Simulation summary

Formula, Symmetry, System, Functional, Remark, Result
ZnCa2PAs, #36, -, DFT (PBEsol), -, enthalpy of formation -1.01 eV/atom
IrMo2, #139, -, DFT (PBEsol), -, resistivity ρ at 300 K 11.0 μΩ-cm
In5ZrMg2, #21, -, DFT (PBEsol), -, "near-Fermi-level density of states (DOS, window half-width ≈ 0.4 eV) 0.498 states/eV per atom; largest normal-mode wavenumber at the simulation cell's Brillouin-zone center 204.4 cm-1"
B3AlP2As2, #160, -, HSE06 hybrid DFT, doubtful: it includes the strain energy of another functional's geometry, enthalpy of formation -0.14 eV/atom
ScTiCu4SiAl, #123, -, DFT (PBEsol), -, elastic constant C33 166.3 GPa; elastic constant C44 84.05 GPa; isotropic Poisson ratio (VRH) 0.337; longitudinal wave velocity of the polycrystalline aggregate 5.803 km s⁻¹; polycrystalline shear wave velocity 2.881 km s⁻¹; θ_D from elastic constants 405.2 K
WRuIr2, Cmcm, -, PET-MAD-S 1.6 (machine-learned potential), -, bulk modulus 281 GPa
Pt3Nb, #139, -, LAK, doubtful: it includes the strain energy of another functional's geometry, enthalpy of formation -0.68 eV/atom
CuGe2As3, Cc, on the lattice of CuSn2As3, r2SCAN meta-GGA, -, mean NN distance 2.496 Å; average of the 4 shortest interatomic distances from the Ge site 2.590 Å
Ni2CuPt3Nb6, #12, -, DFT (PBEsol), without LO-TO splitting, maximum zone-center phonon frequency (no LO-TO splitting) 269 cm-1
ordered GaP0.5As0.5, #156, +1.12% shear deformation between [11-20] and [1-100], r2SCAN meta-GGA, -, lowest zone-centre optic mode frequency (negative when imaginary) 43.05 cm-1
Hf2Si, I4/mcm, +2.4% biaxial strain in the (001) plane, BEEF-vdW, -, lowest zone-centre optic mode frequency (negative when imaginary) 103.0 cm-1
ordered K0.5Na0.5MgP, #99, -, DFT-LDA, -, enthalpy of formation -0.67 eV/atom